Computed values

| Crystal | Space group | Theory | Result |
|---|---|---|---|
| CaAgPb | Pnma, orthorhombic | r2SCAN | bulk modulus K 49 GPa |
| Pd$_2$As | Cmc2$_1$, orthorhombic | r2SCAN | shear modulus 32 GPa; E 88 GPa |